First-principles data

According to PBEsol, MgIn2GeN4 [I-42m] has a calculated min. direct gap of 0.873 eV.

At the PET-OMAD-S (machine-learned potential) level, Y3Zn2 [Cmmm] shows a volume per atom of 24 Å3/atom.

At the BEEF-vdW level, TaNb2Hg6In3 [Cmmm] (using the TaNb2Au6In3 cell parameters) shows a mean density of states in a window of roughly ±0.4 eV centred on EF of 0.654 states/eV per atom.

At the PET-MAD-S 1.6 (machine-learned potential) level, FrNaTe [P4/nmm] shows a volume per atom of 42 Å3/atom.

At the r2SCAN level, Hg2SnSiBi4 [I-4] shows a volume per atom of 36 Å3/atom.

According to r2SCAN+rVV10, Ba2PbSrO4 [P4/mmm] has a directionally averaged hole effective mass (harmonic mean) of 0.217 m_e.

According to PET-MAD-S 1.6 (machine-learned potential), YHfAs [P4/nmm] has an elastic tensor component C44 of 61.51 GPa, a Voigt-Reuss-Hill Poisson ratio ν_VRH of 0.242, a vL (polycrystal) of 4.213 km s⁻¹, a polycrystalline shear wave velocity of 2.458 km s⁻¹ and a ΘD (elastic) of 289.6 K.

At the BEEF-vdW level, Cs2SN2 [R-3m] shows a volume per atom of 32 Å3/atom.